According to DFT (r2SCAN), rhombohedral Li2Y4Sc2N7 (space group #166) has a ΔHf of -1.6 eV per atom.